Computed values

rev-vdW-DF2 predicts that the surface reaction CH2C(C)O* + O* ⟶ CHC(C)O* + OH* on the Mo(321) slab has a d(C–H) at the transition state for the bond being cleaved of 1.54 Å, a H–O distance in the transition state, forming bond of 1.25 Å, an abs(ν_imag) at the TS, rigid slab of 1527 1/cm, a Bader charge on the adsorbate in the transition state (net) of -2.77 e and a ZPE difference between transition state and initial state of -0.13 eV. rev-vdW-DF2 gives the reaction CCHCCHO* + O* → CCHCCO* + OH* on Ru(10-11) a d(C–H) at the transition state for the bond being cleaved of 1.50 Å, a H–O distance in the transition state, forming bond of 1.23 Å, an abs(ν_imag) at the TS, rigid slab of 1629 1/cm, a Bader charge on the adsorbate in the transition state (net) of -1.88 e and a ZPE difference between transition state and initial state of -0.19 eV.